compound	space group	system	method	net spin moment (charge 0) [μB]	net spin moment (charge -1) [μB]
wurtzite ZnO	P6₃mc, #186	Cu–Na complex (Cu_Zn–Na_Zn)	HSE06	2	1